When Sn (I4_1/amd, #141) (β-Sn structure, uniaxial tension along [110], other stress components relaxed) is calculated with r²SCAN, the minimum Sn–Sn distance at maximum stress among atoms that are neighbors in the unstrained crystal is 3.11 angstrom and the longest Sn–Sn bond length at peak stress (bonds as defined in the unstrained crystal) is 3.17 angstrom.